Simulation summary

Calculations on neutral nitrogen in an interstitial position (N_i) in C15 LuRh2 in Fd-3m (Lu-rich environment, 24 atoms per supercell) with SevenNet-0 (machine-learned potential) yield a formation energy of 0.4 eV.
With GW (G₀W₀@HSE06), we obtain for a substitutional arsenic impurity at the nitrogen site (As_N) (next to 1 Ge and 3 Si) in SnGe2Si3N8 in R-3m (1 in every 16 substituted) a calculated widest gap near the Fermi level of 1.612 eV and a calculated gap between filled and empty levels of 1.612 eV.
With hybrid DFT (HSE06), we obtain for the (110) surface of Ni4Si in I4/m (7.7 Å film) a work function of 4.3 eV.
With DFT (PBEsol), we obtain for a (111)-oriented surface of vacancy-ordered double perovskite cesium hafnium bromide in Fm-3m (6.2 Å thick film) an ionization potential of 6.3 eV.
With DFT (r2SCAN), we obtain for a (100)-oriented surface of CaLaZn in I4mm (7.2 Å thick film) a work function of 2.9 eV.
Calculations on TlAgMnSnBr6 in R3 with PBEsol+SOC yield a net magnetic moment of 0.5 μB per atom.
Calculations on a (100)-oriented surface of BaZn3Ga in I4mm (4.5 Å thick film) with DFT (r2SCAN) yield a work function of 2.9 eV.
Calculations on a (11-20)-oriented surface of MoCoNi in P3m1 (5.2 Å thick film) with DFT (PBEsol) yield a net magnetic moment of 0.5 μB per atom.
With DFT (r2SCAN), we obtain for neutral carbon in an interstitial position (C_i) in BaPt2InSn in P-1 (supercell size: 30 atoms) a density of states within about 0.4 eV of the Fermi level of 0.505 states/eV per atom.
Calculations on CaPd6In6 in Immm with r2SCAN+SOC (remark: doubtful: it includes the strain energy of another functional's geometry) yield a formation energy of -0.6 eV per atom.
With DFT (r2SCAN), we obtain for a (10-10)-oriented surface of RhNi3 in P63/mmc (8.8 Å thick film) a mean distance to the nearest neighbour of 2.457 Å, a distance between the film's outermost nuclei of 7.203 Å and a shortest distance between two atoms of 2.409 Å.
With MS-PBEl, we obtain for a neutral H interstitial in Ga8Te4SeS3 in Pm (32-atom cell, from the pure elements) (remark: doubtful: it includes the strain energy of another functional's geometry) a formation energy of 1.5 eV.
With DFT (r2SCAN), we obtain for the (001) surface of ScCu2Si in Cmcm (12.6 Å film) a density of states within about 0.2 eV of the Fermi level of 0.284 states/eV per atom.
With DFT (r2SCAN), we obtain for a K dopant on a Rb site (5-fold site) in Rb2SiS3 in C2/m (1 in every 12 substituted) a substitution energy of 0.1 eV.
Calculations on a substitutional chlorine impurity at the oxygen site (Cl_O) (6-fold site) in Na4NpO5 in I4/m (1 in every 15 substituted) with PBEsol+U yield a net spin moment of the cell of 4 μB and a largest spin moment on one atom of 1.953 μB.
With DFT (r2SCAN), we obtain for a (100)-oriented surface of Nb3N in Pnma (11.0 Å thick film) a density of states within about 0.2 eV of the Fermi level of 0.573 states/eV per atom.